Sr2ZrSnO6 (I4/m), -0.75% biaxial strain in the (100) plane by DFT-PBEsol (remark: doubtful) => hole eff. mass (directional harmonic avg.) 2.342 mₑ
ZrSi3C4 (P3m1) by GFN1-xTB (tight binding) => hole eff. mass (directional harmonic avg.) 1.350 mₑ
Ga4TeSe2S (P3m1) by PBE+D3 => hole eff. mass (directional harmonic avg.) 0.299 mₑ
Pb4Sb2S5Te2 (R-3m), -2.4% axial strain in the [1-100] direction by vdW-DF-cx (remark: doubtful: the gap is so narrow that the bands may be inverted) => hole eff. mass (directional harmonic avg.) 0.098 mₑ